YLuS$_2$Te (C2) by DFT-PBEsol (remark: doubtful: it relaxed to a cell whose proportions differ from the given one's by over 8%) → arithmetic mean of the Voigt and Reuss shear moduli 25.32 GPa, polycrystalline Young's modulus (Hill) 65.08 GPa, Lu$_2$S$_2$Te–Y$_2$S$_2$Te mixing energy (Immm endmembers as reference) 1.903 meV atom⁻¹, polycrystalline Poisson's ratio ν (Hill average) 0.285, polycrystalline P-wave velocity 3.961 km s⁻¹, isotropic aggregate V$_S$ 2.172 km s⁻¹
Cu$_4$GaFe$_3$S$_8$ (C2) by DFT-PBEsol (remark: not the ground state; doubtful: it relaxed to a cell whose proportions differ from the given one's by over 8%) → heat of formation -0.4 eV atom⁻¹